{"formula": "CaPdP", "sg": "P-6m2", "xc": "r²SCAN", "lightness in the CIE L*a*b* color space": 74, "CIELAB a* (+ red, − green)": -11, "b*": 9, "CIELAB chroma C*": 14}
{"formula": "Zn2InF8", "sg": "P-1", "xc": "r2SCAN+rVV10", "2p-projected electron count per F site in the occupied bands": 5.7, "fluorine 2p band centre (filled states only, valence band top at zero) [eV]": -2.14}
{"formula": "Rb2Cd2SbP", "sg": "P-6m2", "xc": "HSE06", "calculated direct gap E_g^dir [eV]": 0.09, "calculated band gap with SOC [eV]": 0.00}
{"formula": "Sr3LaIr8", "sg": "R3m", "xc": "r²SCAN", "orbital-resolved DOS at E_F for Sr 4d (eV⁻¹ per Sr atom)": 0.11, "orbital-resolved DOS at E_F for La 5d (eV⁻¹ per La atom)": 0.16, "orbital-resolved DOS at E_F for La 4f (eV⁻¹ per La atom)": 0.042, "orbital-resolved DOS at E_F for Ir 5d (eV⁻¹ per Ir atom)": 0.95}